Calculated properties

## Ta₂HfMgO₈ (P2), neutral Li interstitial defect (Liᵢ), supercell of 24 atoms
DFT (PBE) results
total spin magnetic moment of the cell: 0.932 μB
largest atomic spin magnetic moment: 0.189 μB

## zinc tungstate (C2/c), freestanding sheet, 2L
optB86b-vdW results
CBM depth below vacuum: 4.40 eV

## ordered In₀.₅Al₀.₂₅Ga₀.₂₅Se₀.₅Te₀.₅ (Pm)
r²SCAN+D3(BJ) results
directionally averaged hole effective mass (harmonic mean): 0.190 m_e

## alpha-beryllium chloride (Ibam), Cl-site Te (Te_Cl), doped with 5% tellurium
DFT-LDA results
total spin magnetic moment of the cell: 1 μB
largest atomic spin magnetic moment: 0.367 μB

## ordered In₀.₃₇₅Ga₀.₅Al₀.₁₂₅N (Pm)
PET-OMat-S (machine-learned potential) results
formation energy per atom: -0.37 eV atom⁻¹

## alpha-quartz silica(0001) (P3₂21), 10.9-Å-thick slab
r2SCAN meta-GGA results
CBM depth below vacuum: 4.25 eV
experiment: SiO2 (amorphous): electron affinity 0.9 eV (300 K, approximate)

## Ni₉Fe₂Mn (P3̄m1)
DFT (PBEsol) results
V/N: 10.7 A^3/atom

## copper monotelluride, Te-site P (P_Te) in a sheet, doped with 25% phosphorus
rSCAN results
remark: doubtful
electron work function: 4.82 eV

## ordered In₀.₇₅Ga₀.₂₅Te₀.₅Se₀.₂₅S₀.₂₅ (Cm)
MACE-MPA-0+D3(BJ) (machine-learned potential) results
Hill-averaged shear modulus GH: 13.91 GPa
VRH-averaged elastic modulus E: 35.45 GPa
maximum zone-centre phonon frequency ω_max of the modelled cell: 252.7 cm⁻¹
ΔE_mix vs. Cm In₄Te₂SeS and Cm Ga₄Te₂SeS: -2.667 meV atom⁻¹
Poisson's ratio (Hill): 0.274

## Ti5CP4 (C2/m), neutral Ti vacancy (site 3 of 3), 30-atom cell, from the pure elements
MACE-MPA-0 (machine-learned potential) results
E_f: 4.57 eV

## Al3P2As (C222)
PBE+D3 results
calculated maximum gap around the Fermi energy: 1.322 eV
calculated energy gap between occupied and unoccupied states: 1.322 eV

## Ag (Fm-3m), (111) surface, 7.2 Å film
DFT (PBE) results
specific surface energy: 0.77 J/m2
experiment: Ag (Fm-3m): mean surface energy 1.14 J/m² (crystal-vapour)

## rhombohedral GeSe (R3m)
HSE06@PBE results
calculated maximum gap around the Fermi energy: 0.729 eV
calculated energy gap between occupied and unoccupied states: 0.729 eV
experiment: GeSe (Pnma): band gap 1.08 eV (indirect)

## wurtzite GaAs (P63mc)
DFT (PBEsol) results
elastic modulus C44: 33.22 GPa

## CdSr, (110)-oriented film, ~11 Å thick, outermost Sr replaced by La
r²SCAN+rVV10 results
density of states N(E) averaged over approximately EF ± 0.2 eV: 0.749 states/eV per atom

## rhombohedral antimony
PBE+SOC results
remark: doubtful
density of states N(E) averaged over approximately EF ± 0.2 eV: 0.082 states/eV per atom